Computed values

Within r2SCAN+rVV10, the O-covered Cu(100) surface at θ = 0.25 ML (remark: the added element's arrangement is assumed) is found to have a surface d-band centre of Cu, referenced to the Fermi energy of -2.58 eV.